[harmonic transition-state theory on r2SCAN+rVV10//rev-vdW-DF2] reaction Ru(C6H6)(chd)* + O* → Ru(cyclo[CH2CHCHCHCHCH])(C6H6)* + OH* on Ru(0001), chd: 1,3-cyclohexadiene (remark: the same calculation in rev-vdW-DF2 missed its lab check on barriers; an adsorbate's ring lies on the surface, and has nearly left its metal): log₁₀(k_−1/s⁻¹), reverse step, per site with θ = 1 for each reacting adsorbate, T = 300 °C = -24.1
[harmonic transition-state theory on optB88-vdW//rev-vdW-DF2] step Si2H6* + F* -> SiH3SiH2* + HF* on Si-terminated tetragonal MoSi2(112) at 14.5 F per nm² precoverage, slab area 1.24 × 10⁻¹⁴ cm² per cell (remark: the same calculation in rev-vdW-DF2 missed its lab check on clean surfaces' barriers; the surface itself rearranges; an adsorbed state may be short-lived; the layer rearranges into a higher form than its reference, and a lower one may exist; the layer has a lower arrangement that the search missed; the barrier may be too high, as the path starts above the reactants' lowest state; may include a further rebuilding of the surface): log₁₀(k_−1/s⁻¹), reverse step, per site with θ = 1 for each reacting adsorbate, T = 300 °C = 0.0